Within r²SCAN, TaNS [P4/nmm] is found to have a density ρ of 9.81 g cm⁻³ and a cohesive energy of the solid of 6.26 eV per atom. Within the learned potential PET-OMATPES, at its own relaxed structure and not DFT's, orthorhombic CaNpF$_6$ [Pmn2$_1$, #31] is found to have a MLIP-optimized volume of 12.73 Å^3/atom, a formation energy from geometry optimization with a machine learning interatomic potential alone of -4.144 eV per atom and an energy above the hull after geometry optimization with a machine-learning force field alone of -110 meV/atom. Within PBE+U, Li2Fe2(PO4)(P2O7) [Cm] (element: Li) is found to have a calculated E$_g$ (Li fully extracted) of 0.00 eV. Within r²SCAN+U, monoclinic KPbFe$_2$O$_3$F$_3$ [Pc, #7] is found to have a magnetic moment of 0.0 μB/atom. monoclinic Sr$_2$Fe$_3$O$_6$Cl [P2$_1$, #4] was studied in r²SCAN (remark: the magnetic order is undecided), where its magnetic moment equals 0.0 μB/atom. Within HSE06, Ba2Lu2O5 [Pbam] is found to have a magnetic moment of 0.0 μB/atom. orthorhombic NaMnCrO$_4$ [Imma, #74] was studied in PBE, where its average volume per atom equals 11 Å^3/atom. C2Cl4F2 [C2/m] was studied in r²SCAN+rVV10, where its average volume per atom equals 19 Å^3/atom. Within r²SCAN, RbYbSe2 [R-3m] is found to have a density ρ of 5.70 g cm⁻³, an energy above the lowest-energy combination of other phases of -13 meV/atom, a cohesive energy of the solid of 3.75 eV per atom and a DOS at the Fermi level of 0.77 per eV per atom. monoclinic Fe$_2$CoRuSb$_8$ [P2/m, #10] was studied in r²SCAN (remark: the magnetic order is undecided), where its magnetic moment equals 0.0 μB/atom. Within HSE06, monoclinic sodium hexathiohypodiphosphate [C2/m, #12] is found to have a calculated bandgap energy of 3.9 eV. Within r²SCAN, monoclinic lead zinc tungstate [C2, #5] is found to have a ΔE$_f$ of -1.8 eV per atom.